{"compound": "amorphous HfO2 with 6.7 OH per nm²", "system": "C atom (in C5HF6O2; bonded to H and 2 C) of reacted hexafluoroacetylacetone (enol) (split into C5HF6O2 (on Hf) and H (on O)), coverage 0.84 per nm²", "method": "r²SCAN on r²SCAN+rVV10 geometries", "remark": "one small patch, and a learned potential made the glass; other products may be lower", "Bader charge of C (ground state) [e]": 0.18, "Bader charge of C (with the core hole, counting its charge) [e]": -1.20, "adsorbate's gain of Bader electrons with the core hole (which overstates the charge transfer)": 0.12}
{"compound": "amorphous In2O3 (a-In2O3)", "system": "O atom (bonded to 3 In at 2.00 to 2.14 Å), non-defective cell, melt-quench realization 1", "method": "r²SCAN with semicore states", "remark": "such values missed their lab check; a learned potential made the glass", "quadrupole coupling C_Q of ¹⁷O [MHz]": 5.28}
{"compound": "CoSi2 (cobalt silicide)", "space_group": "#225", "system": "self-supporting film (orientation (100), thickness 1.77 nm), thickness 13 atomic layers, two Si-terminated surfaces, T = 300 K, I ∥ [001]", "method": "DFT (r2SCAN)", "remark": "not checked against measurements", "ballistic conductance per width (Fermi level shifted by -0.2 eV) [G₀/nm]": 19.4, "ballistic conductance per width (Fermi level shifted by -0.1 eV) [G₀/nm]": 20.1, "ballistic conductance per width (Fermi level shifted by +0.1 eV) [G₀/nm]": 18.6, "ballistic conductance per width (Fermi level shifted by +0.2 eV) [G₀/nm]": 17.2}
{"compound": "gaseous Te(SiH3)Cl", "method": "PBE0-D3(BJ)", "Te-Si distance (centre to ligand) [Å]": 2.498, "Te-Cl distance (centre to ligand) [Å]": 2.345, "intrinsic atomic orbital charge on the central Te [e]": 0.21, "Bader charge on the central Te [e]": -0.02}
{"compound": "4H-SiC", "system": "Ag atom occupying a Si lattice site, most stable geometry for each charge state", "method": "DD-r²SCAN", "remark": "the spin is unsure; not checked against measurements", "lowest principal value of the elastic dipole (positive if it expands the crystal) (charge -1, Fermi level at the valence band top) [eV]": 9.2, "middle principal value of the elastic dipole (positive if it expands the crystal) (charge -1, Fermi level at the valence band top) [eV]": 9.2, "highest principal value of the elastic dipole (positive if it expands the crystal) (charge -1, Fermi level at the valence band top) [eV]": 22.5}
{"compound": "HfO2:(Al,V) in the polar Pca2₁ phase, on 3.12% and 3.12% of cation sites respectively", "system": "zero stress, single Hf30AlVO64 SQS, single domain, axis 1 ∥ long axis, axis 3 ∥ P (fluorite reference)", "method": "hybrid DFT (HSE06)", "remark": "not checked against measurements", "piezoelectric constant d33 [pm/V]": -2.1, "piezoelectric constant d31 [pm/V]": -10.0, "piezoelectric constant d32 [pm/V]": -0.5, "piezoelectric constant d15 [pm/V]": -10.7, "piezoelectric constant d24 [pm/V]": 8.1, "piezoelectric constant d33,f of a clamped film (along c) [pm/V]": -4.15}
{"compound": "electron-impact cracking of SnCl2Br2 gas to SnCl2Br⁺ + Br + 2e⁻", "method": "PBE0-D3(BJ)//ωB97X-D3(BJ)", "remark": "not checked against measurements", "thermochemical threshold energy at 0 K [eV]": 11.49}
{"compound": "polar orthorhombic (Pca21) Hf0.5Zr0.5O2 with Ba on 9.38% of the cation sites and compensating vacancies on 4.69% of the O sites", "system": "stress-free, one quasi-random Zr15Hf14Ba3O61 cell, single domain, axis 1 the long one and 3 along the polarization as counted from fluorite", "method": "r²SCAN+rVV10", "remark": "not checked against measurements; a more distorted form of the stress-free polar phase is lower", "elastic constant C44 [GPa]": 76, "elastic constant C55 [GPa]": 62, "elastic constant C66 [GPa]": 79}
{"compound": "low quartz (SiO2)", "system": "interstitial Si, charge +4, atom: O with 3 Si at 1.73 to 1.80 Å, 1.8 Å from the defect", "method": "PBEsol ΔSCF on r²SCAN geometries", "remark": "such values missed their lab check; an unsure alignment", "core-level O 1s binding-energy shift (relative to the perfect crystal) [eV]": 5.27}
{"compound": "beta-Si3N4", "space_group": "#176", "system": "complex formed by an Al atom occupying a Si lattice site and a N vacancy, charge q = +2, host site N (CN 3, d(N–Si) = 1.73 Å)", "method": "DFT (r2SCAN)", "remark": "such values missed their lab check", "initial-state N 1s binding-energy shift from the perfect crystal (one atom 2.0 Å from the defect's centre) [eV]": 0.54, "initial-state N 1s binding-energy shift from the perfect crystal (mean over 2 atoms 2.1 Å from the defect's centre) [eV]": 0.26, "initial-state N 1s binding-energy shift from the perfect crystal (mean over 2 atoms 3.0 Å from the defect's centre, the lower in value of 2 sorts there) [eV]": 1.15, "initial-state N 1s binding-energy shift from the perfect crystal (one atom 3.0 Å from the defect's centre, the higher in value of 2 sorts there) [eV]": 1.85, "initial-state N 1s binding-energy shift from the perfect crystal (mean over 2 atoms 3.4 Å from the defect's centre) [eV]": 1.61, "initial-state N 1s binding-energy shift from the perfect crystal (one atom 3.7 Å from the defect's centre) [eV]": 1.10}
{"compound": "Co_i in amorphous Si2N2O", "system": "for q = -1, averaged over cells with only the lowest-energy site of each counted", "method": "DFT (r2SCAN)", "remark": "this method missed its lab check; a learned potential made the glass; the guest binds to a flaw of the glass in some cells", "distance from Co to its nearest atom [Å]": 1.95}
{"compound": "gas-phase dissociation TeH(SiMe3) → Te(SiMe3) + H", "method": "r²SCAN-D4//ωB97X-D3(BJ)", "remark": "not checked against measurements", "bond dissociation energy at 0 K [eV]": 2.70}
{"compound": "loss of neutral NH3 from AlCl3(NH3)⁻ to form AlCl3⁻ in the gas phase", "method": "ωB97M-V//ωB97X-D3(BJ)", "remark": "not checked against measurements", "dissociation energy at 0 K [eV]": 0.55}
{"compound": "Cu_i in amorphous HfSiO4", "system": "for q = +2, averaged over cells with only the lowest-energy site of each counted", "method": "DFT (r2SCAN)", "remark": "a learned potential made the glass", "Bader charge of Cu [e]": 1.24, "net spin moment [μB]": 1}
{"compound": "InP (indium phosphide)", "space_group": "#216", "system": "fully relaxed (110)[001] shear deformation", "method": "RPBE", "true shear stress (at 21% shear strain) [GPa]": 8.01, "true shear stress (at 24.5% shear strain) [GPa]": 9.01, "true shear stress (at 28% shear strain) [GPa]": 9.76, "true shear stress (at 28.9% shear strain) [GPa]": 9.81, "true shear stress (at 29.3% shear strain) [GPa]": 9.75}
{"compound": "cadmium-doped ZrO2, monoclinic P21/c polymorph, 6.25% cation-site substitution, 3.12% of O sites vacant as compensation", "system": "zero pressure, one Zr30Cd2O62 SQS", "method": "DFT (LDA)", "remark": "not checked against measurements", "shortest edge of the pseudocubic cell [Å]": 5.109, "middle edge of the pseudocubic cell [Å]": 5.158, "longest edge of the pseudocubic cell [Å]": 5.272}
{"compound": "F⁻ + SeF2⁺ ion-pair channel of gas-phase SeF3 under electron impact", "method": "CCSD(T)//ωB97X-D3(BJ)", "remark": "not checked against measurements", "thermochemical threshold energy at 0 K [eV]": 9.12}
{"compound": "silylation channel of the gas-phase BCl3 + SiH2Cl2 reaction leading to BCl2SiHCl2 + HCl", "method": "transition-state theory with Eckart tunneling on ωB97M-V//ωB97X-D3(BJ)", "remark": "not checked against measurements", "log10 of the rate constant in cm³ molecule⁻¹ s⁻¹ (100 °C, high-pressure limit)": -40.7, "log10 of the rate constant in cm³ molecule⁻¹ s⁻¹ (200 °C, high-pressure limit)": -35.1, "log10 of the rate constant in cm³ molecule⁻¹ s⁻¹ (300 °C, high-pressure limit)": -31.5, "log10 of the rate constant in cm³ molecule⁻¹ s⁻¹ (400 °C, high-pressure limit)": -28.8}
{"compound": "an isolated pair of neutral Co and Tc atoms", "system": "lowest electronic state found, spin-unrestricted", "method": "scalar-relativistic r²SCAN", "expectation value of S² (2 Å apart)": 12.08}
{"compound": "bare α-Al2O3(0001)", "system": "ordered monolayer of the thiol C11H24OS (R-SH → RS* + H*, R = 11-hydroxyundecyl, H* on a surface anion), 3.41 molecules per nm², 2 per cell", "method": "optB88-vdW on rev-vdW-DF2 geometries", "remark": "this kind of calculation missed its lab check; such changes were mostly too negative", "change in work function on coating (the step in the vacuum level, with no band bending) [eV]": 1.08}
{"compound": "the reaction HCOOH* + Cl* → HCOO* + HCl* on Rh(211)", "method": "harmonic transition-state theory on r²SCAN+rVV10//rev-vdW-DF2", "remark": "the same calculation in rev-vdW-DF2 missed its lab check on barriers; freeing the products takes more than this barrier; the slab's lower magnetic state isn't used; a reactant or product has no intact minimum", "log10 of the forward rate constant in s⁻¹ (200 °C, per site at unit coverages)": 3.8, "log10 of the forward rate constant in s⁻¹ (300 °C, per site at unit coverages)": 5.4, "log10 of the forward rate constant in s⁻¹ (400 °C, per site at unit coverages)": 6.5}
{"compound": "wurtzite Al0.75Sc0.25N with Ca on 2.08% of the cation sites and O on 2.08% of the anion sites", "system": "stress-free, one quasi-random Al35Sc12CaN47O cell, single domain", "method": "DFT-PBEsol", "remark": "not checked against measurements", "elastic constant C11 [GPa]": 301, "elastic constant C12 [GPa]": 144, "elastic constant C13 [GPa]": 127, "elastic constant C33 [GPa]": 217, "elastic constant C44 [GPa]": 94}
{"compound": "IrF2 adsorbed on the Ir (111) facet", "method": "optB88-vdW//rev-vdW-DF2", "remark": "the same calculation in rev-vdW-DF2 missed its lab check", "formation energy (against Ir(s), HF(g) and H2(g)) [eV]": 1.08}
{"compound": "a shorted capacitor of tetragonal (P4mm) BaTiO3 (001) between Ag(001) electrodes", "system": "17 cation planes thick, ending in TiO2, fcc Ag strained to fit the film, abrupt single-domain model", "method": "r²SCAN+rVV10", "remark": "not checked against measurements; carriers spilled into the film in r2SCAN+rVV10, so barriers and fields reflect a pinned band edge, not the interface", "out-of-plane zero-field polarization of the structure in the film's middle [μC/cm²]": 20.3}